Ta_i in amorphous Pd80Si20, inserted into the largest voids, then relaxed, average over sites | DFT (r2SCAN) (remark: a learned potential made the glass) | electrons lost by Ta at its resting site (Bader analysis): 1.64 e | Bader volume of Ta at rest: 12.7 Å^3 | magnetic moment on Ta at its relaxed site: 0 μ_B | minimum interatomic distance to Ta at its resting site: 2.50 Å
bare Ta(110) slab, surface Ta atom (bonded to 10 Ta, and to W and 2 Cl of the adsorbate; level with the adsorbate-free surface's top heavy atom) beside the adsorbed product of the step WCl4* → WCl3* + Cl* (earlier: WCl5 dissociates at its bond to Cl), adsorption density 0.81 nm⁻² | r²SCAN on r²SCAN+rVV10 geometries (remark: the product may have lower forms) | Bader charge on Ta in the ground state: 0.31 e | q_Bader(Ta) with the core hole (hole charge included): -0.41 e
Ta_i in amorphous W36Si14N50, inserted into the largest voids, then relaxed, average over sites | DFT (r2SCAN) (remark: a learned potential made the glass) | electrons lost by Ta at the lowest-barrier hop's transition state (Bader analysis): 1.99 e | Bader volume of Ta at the saddle point of the lowest-barrier hop: 13.5 Å^3 | local magnetic moment of Ta at the transition state of the lowest-barrier jump: 0 μ_B | distance from Ta to its nearest atom at the easiest hop's saddle: 1.97 Å
adsorbate-free cubic-phase TaN(100) with structural distortion, surface Ta atom (bonded to 5 N, and to Cl of the adsorbate; 0.7 Å below the adsorbate-free surface's top heavy atom; one of 2 alike) beside intact adsorbed TiCl4, adsorption density 0.65 nm⁻² | r²SCAN on r²SCAN+rVV10 geometries (remark: the thin slab distorts; the surface is metastable, as it has a lower form) | Bader charge on Ta in the ground state: 1.95 e | q_Bader(Ta) with the core hole (hole charge included): 1.46 e